Simulation summary

Mo3Zn3N (Fd-3m), interstitial Ga
functional: r²SCAN
remark: with one Zn atom pushed out of its site
relaxation volume of one Ga interstitial: 19.8 Å3